First-principles data

## bare, unpassivated (-111) surface of the monoclinic polymorph of HfO2, surface Hf atom (bonded to 6 O, and to O of the adsorbate; 1.2 Å below the adsorbate-free surface's top heavy atom) beside reacted H2O (split into OH (on Hf) and H (on O)), surface coverage 0.76 nm⁻²
r2SCAN+rVV10 results
remark: other products may be lower
shortest Hf–O bond length: 2.09 Å
longest Hf–O bond: 2.32 Å
distance from surface Hf to the bonded O atom of the adsorbate: 2.03 Å